Simulation summary

When tetragonal V<sub>5</sub>Cr [P4/mmm, No. 123] is calculated with PET-OMat-S (machine-learned potential) (remark: without LO-TO splitting), the highest zone-center phonon is 283 cm-1.
When Ti4AuSiC2 [P-6m2] is calculated with PET-MAD-S 1.6 (machine-learned potential) (remark: without LO-TO splitting), the highest zone-center phonon is 612 cm-1.